Simulation summary

Compound, Space group, Case, Theory, Result, expt.
cubic Ga1 Li2 Rh1, F-43m, -, PBEsol, electronic density of states near the Fermi level (within about 0.4 eV) 0.310 states/eV per atom, -
orthorhombic La2CoO4, -, -, PBEsol, electronic density of states near the Fermi level (within about 0.4 eV) 0.332 states/eV per atom; spin polarization near EF -59.38 %; largest local magnetic moment (spin contribution) 1.304 μ_B, ordered moment = 2.9 μB (for Co)
Cu2Al3, P-3m1, "Ca substituting for Cu, 1 in 12", HSE06, electronic density of states near the Fermi level (within about 0.4 eV) 0.239 states/eV per atom, -
monoclinic Au2 Ir1 Zn5, C2/m, -, LDA, electronic density of states near the Fermi level (within about 0.4 eV) 0.285 states/eV per atom, -